DFT results

* bare Cu(110), ordered monolayer of the carboxylic acid C13H26O2 (R-COOH → RCOO* + ½ H2, R = dodecyl), 4.46 molecules per nm², 2 per cell: r²SCAN+rVV10 on rev-vdW-DF2 geometries (remark: not checked against measurements; a thicker slab binds a little more weakly) energy of reaction per attached molecule starting from the unfunctionalised substrate and the gas (negative if downhill) -2.39 eV
* bare AlN(10-10), ordered monolayer of the amine C4H11N (R-NH2 → RNH2*, R = butyl), 3.24 molecules per nm², 1 per cell: rev-vdW-DF2 (remark: not checked against measurements; protons moved, so the layer isn't quite the equation's product) energy of reaction per attached molecule starting from the unfunctionalised substrate and the gas (negative if downhill) -2.77 eV, energy change per unit area on reaction of the gas with the uncoated surface (negative if energy is released) -9.0 eV/nm²